DFT results

Calculations on a Zn atom (neighbours O at 1.96, 2.00, 2.07 and 2.16 Å; H at 1.72 Å; nearest metal Zn at 2.81 Å; 1.72 Å from the defect) at interstitial H (charge -1; as H on metal; nearest metals Zn at 1.7 Å, Zn at 1.8 Å, In at 2.1 Å, In at 3.1 Å and In at 3.3 Å) in non-crystalline In–Ga–Zn oxide with [In]:[Ga]:[Zn] = 2:1:1 with HSE06 ΔSCF on r²SCAN geometries (remark: not checked against measurements; a learned potential made the glass; usually not the lowest form at this charge; without the cell's charged background, about 0.2 eV higher per unit of positive charge) yield a Zn 2p XPS binding energy shift vs. the mean over Zn atoms in the defect-free film of -0.14 eV.
Calculations on a Zn atom (with a share of the trapped electrons; neighbours O at 2.01, 2.02 and 2.11 Å; nearest metal Zn at 2.54 Å; 2.5 Å from the defect) at an O vacancy holding one H (charge -1; as H on metal; the missing O was bonded to 1 In and 3 Zn; nearest metals Zn at 1.8 Å, Zn at 2.2 Å, In at 2.3 Å, Zn at 2.5 Å and Zn at 3.1 Å) in amorphous In-Zn-O with In:Zn = 1:5 with LAK ΔSCF on r²SCAN geometries (remark: not checked against measurements; a learned potential made the glass; it may ionize in a larger cell; metals trap two of the electrons, and in HSE06 such forms are almost never as stable as charge +1; without the cell's charged background, about 0.2 eV higher per unit of positive charge) yield a Zn 2p XPS binding energy shift vs. the mean over Zn atoms in the defect-free film of -0.12 eV.
Calculations on a Zn atom (neighbours O at 1.98, 1.99 and 2.00 Å; H at 1.60 Å; nearest metal Zn at 2.75 Å; 1.6 Å from the defect) at an O vacancy holding one H (charge -1; as H on metal; the missing O was bonded to 1 Ga and 3 Zn; nearest metals Zn at 1.8 Å, Zn at 1.9 Å, Zn at 2.0 Å, Ga at 3.0 Å and In at 3.3 Å) in non-crystalline InGaZnO4 with HSE06 ΔSCF on r²SCAN geometries (remark: not checked against measurements; a learned potential made the glass; it may ionize in a larger cell; metals trap two of the electrons, and in HSE06 such forms are almost never as stable as charge +1; without the cell's charged background, about 0.2 eV higher per unit of positive charge) yield a Zn 2p XPS binding energy shift vs. the mean over Zn atoms in the defect-free film of 0.15 eV.
Calculations on a Zn atom (neighbours O at 1.94, 1.97, 1.98 and 2.11 Å; nearest metal Zn at 2.80 Å; 2.64 Å from the defect) at an O vacancy (charge +2; the missing O was bonded to 2 In and 2 Zn; nearest metals In at 2.1 Å, Zn at 2.6 Å, Zn at 2.6 Å, In at 2.7 Å and Zn at 3.2 Å) in amorphous In-Zn-O with In:Zn = 1:3 with LAK ΔSCF on r²SCAN geometries (remark: not checked against measurements; a learned potential made the glass; includes a lasting rearrangement of the glass; without the cell's charged background, about 0.2 eV higher per unit of positive charge) yield a Zn 2p XPS binding energy shift vs. the mean over Zn atoms in the defect-free film of 0.38 eV.
With HSE06 ΔSCF on r²SCAN geometries, we obtain for a Zn atom (neighbours O at 1.87, 2.01, 2.03 and 2.12 Å; nearest metal Zn at 2.83 Å; 2.14 Å from the defect) at an O vacancy (charge +2; the missing O was bonded to 2 In and 1 Zn; nearest metals Zn at 2.1 Å, In at 2.4 Å, In at 2.4 Å, Zn at 3.0 Å and In at 3.3 Å) in non-crystalline In–Ga–Zn oxide with [In]:[Ga]:[Zn] = 5:1:6 (remark: not checked against measurements; a learned potential made the glass; includes a lasting rearrangement of the glass; without the cell's charged background, about 0.2 eV higher per unit of positive charge) a Zn 2p XPS binding energy shift vs. the mean over Zn atoms in the defect-free film of 0.31 eV.
Calculations on a Zn atom (neighbours O at 1.86, 1.91 and 1.97 Å; nearest metal Zn at 2.72 Å; 2.33 Å from the defect) at an O vacancy (charge +2; the missing O was bonded to 1 In, 1 Ga and 2 Zn; nearest metals Zn at 2.0 Å, Zn at 2.3 Å, In at 2.6 Å, Ga at 2.6 Å and In at 3.3 Å) in non-crystalline In–Ga–Zn oxide with [In]:[Ga]:[Zn] = 3:1:2 with HSE06 ΔSCF on r²SCAN geometries (remark: not checked against measurements; a learned potential made the glass; without the cell's charged background, about 0.2 eV higher per unit of positive charge) yield a Zn 2p XPS binding energy shift vs. the mean over Zn atoms in the defect-free film of 1.01 eV.
Calculations on a Zn atom (neighbours O at 1.94, 1.98 and 2.01 Å; H at 1.62 Å; nearest metal Zn at 2.88 Å; 1.62 Å from the defect) at an O vacancy holding one H (charge -1; as H on metal; the missing O was bonded to 1 In and 3 Zn; nearest metals Zn at 1.6 Å, Zn at 1.8 Å, In at 2.0 Å, Zn at 2.1 Å and Zn at 3.5 Å) in amorphous In-Ga-Zn oxide (In:Ga:Zn = 1:1:4) with HSE06 ΔSCF on r²SCAN geometries (remark: not checked against measurements; a learned potential made the glass; it may ionize in a larger cell; metals trap two of the electrons, and in HSE06 such forms are almost never as stable as charge +1; without the cell's charged background, about 0.2 eV higher per unit of positive charge) yield a Zn 2p XPS binding energy shift vs. the mean over Zn atoms in the defect-free film of -0.06 eV.
Calculations on a Zn atom (neighbours O at 1.94, 2.01 and 2.05 Å; H at 1.64 Å; nearest metal In at 3.10 Å; 1.64 Å from the defect) at an O vacancy holding one H (charge -1; as H on metal; the missing O was bonded to 2 In and 2 Zn; nearest metals Ga at 1.6 Å, In at 1.6 Å, Zn at 2.1 Å, Ga at 3.2 Å and Zn at 3.4 Å) in amorphous In-Ga-Zn oxide (In:Ga:Zn = 3:1:1) with HSE06 ΔSCF on r²SCAN geometries (remark: not checked against measurements; a learned potential made the glass; it may ionize in a larger cell; metals trap two of the electrons, and in HSE06 such forms are almost never as stable as charge +1; without the cell's charged background, about 0.2 eV higher per unit of positive charge) yield a Zn 2p XPS binding energy shift vs. the mean over Zn atoms in the defect-free film of -0.21 eV.
Calculations on a Zn atom (neighbours O at 1.88, 1.89, 1.92 and 2.11 Å; nearest metal Ga at 2.95 Å; 2.75 Å from the defect) at an O vacancy (charge +2; the missing O was bonded to 1 Ga and 3 Zn; nearest metals Zn at 2.0 Å, Zn at 2.5 Å, Zn at 2.7 Å, Ga at 2.8 Å and Ga at 3.1 Å) in amorphous In-Ga-Zn oxide (In:Ga:Zn = 1:3:6) with LAK ΔSCF on r²SCAN geometries (remark: not checked against measurements; a learned potential made the glass; includes a lasting rearrangement of the glass; without the cell's charged background, about 0.2 eV higher per unit of positive charge) yield a Zn 2p XPS binding energy shift vs. the mean over Zn atoms in the defect-free film of -0.66 eV.
Calculations on a Zn atom (neighbours O at 1.90, 1.97, 2.03 and 2.07 Å; nearest metal In at 3.02 Å) in non-crystalline In–Ga–Zn oxide with [In]:[Ga]:[Zn] = 2:1:2 (defect-free quenched configuration #4) with HSE06 ΔSCF on r²SCAN geometries (remark: not checked against measurements; a learned potential made the glass) yield a Zn 2p XPS binding energy shift vs. the mean over Zn atoms in the defect-free film of 0.03 eV.
With r²SCAN ΔSCF, we obtain for a Zn atom (neighbours O at 1.91, 1.94, 2.03 and 2.03 Å; nearest metal Zn at 2.94 Å; 4.0 Å from the defect) at an O vacancy (charge +2; the missing O was bonded to 4 In; nearest metals In at 2.1 Å, In at 2.3 Å, In at 2.6 Å, In at 2.7 Å and Zn at 3.0 Å) in amorphous In-Zn oxide (In:Zn = 1:1) (remark: not checked against measurements; a learned potential made the glass; includes a lasting rearrangement of the glass; without the cell's charged background, about 0.2 eV higher per unit of positive charge) a Zn 2p XPS binding energy shift vs. the mean over Zn atoms in the defect-free film of -0.04 eV.
Calculations on a Zn atom (neighbours O at 1.92, 1.94, 1.97 and 1.99 Å; nearest metal Ga at 3.16 Å; 2.46 Å from the defect) at interstitial H (charge +1; as a hydroxyl; nearest metals Zn at 2.5 Å, Zn at 2.7 Å, Ga at 2.8 Å, In at 2.8 Å and In at 2.9 Å) in non-crystalline In–Ga–Zn oxide with [In]:[Ga]:[Zn] = 2:2:1 with HSE06 ΔSCF on r²SCAN geometries (remark: not checked against measurements; a learned potential made the glass; without the cell's charged background, about 0.2 eV higher per unit of positive charge) yield a Zn 2p XPS binding energy shift vs. the mean over Zn atoms in the defect-free film of -0.16 eV.
Calculations on a Zn atom (neighbours O at 1.82, 1.89 and 1.95 Å; nearest metal Ga at 2.66 Å; 2.43 Å from the defect) at an O vacancy (charge +2; the missing O was bonded to 4 Zn; nearest metals Zn at 2.4 Å, Zn at 2.5 Å, Zn at 2.5 Å, Zn at 2.7 Å and Zn at 3.6 Å) in amorphous Ga-Zn-O with Ga:Zn = 1:5 with LAK ΔSCF on r²SCAN geometries (remark: not checked against measurements; a learned potential made the glass; without the cell's charged background, about 0.2 eV higher per unit of positive charge) yield a Zn 2p XPS binding energy shift vs. the mean over Zn atoms in the defect-free film of 1.19 eV.
With LAK ΔSCF on r²SCAN geometries, we obtain for a Zn atom (with a share of the trapped electrons; neighbours O at 1.97, 2.02 and 2.04 Å; nearest metal Zn at 2.51 Å; 1.67 Å from the defect) at an O vacancy (charge 0; the missing O was bonded to 2 In and 2 Zn; nearest metals Zn at 1.7 Å, Zn at 1.8 Å, In at 2.4 Å, In at 2.7 Å and Zn at 2.7 Å) in non-crystalline In–Ga–Zn oxide with [In]:[Ga]:[Zn] = 5:1:3 (remark: not checked against measurements; a learned potential made the glass) a Zn 2p XPS binding energy shift vs. the mean over Zn atoms in the defect-free film of 0.03 eV.
With LAK ΔSCF on r²SCAN geometries, we obtain for a Zn atom (neighbours O at 1.88, 2.00, 2.03 and 2.03 Å; nearest metal Zn at 2.74 Å) in non-crystalline In–Ga–Zn oxide with [In]:[Ga]:[Zn] = 4:2:3 (defect-free quenched configuration #2) (remark: not checked against measurements; a learned potential made the glass) a Zn 2p XPS binding energy shift vs. the mean over Zn atoms in the defect-free film of 0.24 eV.
Calculations on potassium replacing zinc in ZnO (zinc oxide) (charge -1, atom: Zn with 4 O at 1.98 to 2.04 Å, 5.0 Å from the defect) with r²SCAN ΔSCF (remark: such values missed their lab check, which had only other elements) yield a binding-energy shift of the Zn 2p photoemission peak from its position in the defect-free material of -0.40 eV, an initial-state term of ΔEB(Zn 2p) (defective minus perfect crystal) of -0.48 eV and a final-state relaxation contribution to the Zn 2p BE shift from the perfect-lattice value of 0.08 eV.